monoclinic Rb5GaBr6 in C2/m by r2SCAN+rVV10 -> heat of formation -1.72 eV per atom